Mn5CuAl6 (Cmmm)
functional: r2SCAN
mean Bader atomic volume of manganese: 15.7 Å^3
mean Bader atomic volume of copper: 17.0 Å^3
mean Bader atomic volume of aluminum: 11.6 Å^3

Al₅ZnS₈ (No. 216)
functional: r2SCAN
CIE L*: 42
a* value: -5
b*: -10
C* (CIELAB color): 11

CeCu2NpO2Se2 (P4mm)
functional: r2SCAN
shortest Ce–O distance: 2.35 Å
shortest Np–O distance: 2.35 Å
shortest Cu–Se distance: 2.50 Å

SrPa2PuO8 (I-4m2)
functional: r2SCAN
DOS effective mass md* of the conduction band: 3.3 m0
300 K effective density of conduction-band states NC: 1.5e+20 cm⁻³
separation between the lowest conduction band and the next one of the same spin: 0.05 eV
separation between Ec↑ and Ec↓: 0.75 eV
mh*: 2.4 m0
valence band DOS mass: 2.7 m0

TbPo (No. 225)
functional: r2SCAN+rVV10
real part of the dielectric constant at a wavelength of 633 nm: -1.1
ε2 at 633 nm: 3.9

PuThNa₂Te₄ (No. 10)
functional: r2SCAN+rVV10
calculated Eg: 0.00 eV

CuCa₃Ge₃ (No. 12)
functional: r2SCAN
resistivity–mean free path product along the worst axis: 86.7 ×10⁻¹⁶ Ω m²

ordered SnBr₀.₅Cl₁.₅ (No. 12), 119Sn Mössbauer spectrum
functional: r2SCAN+rVV10
mean isomer shift δ with respect to CaSnO₃ or SnO₂: 3.96 mm/s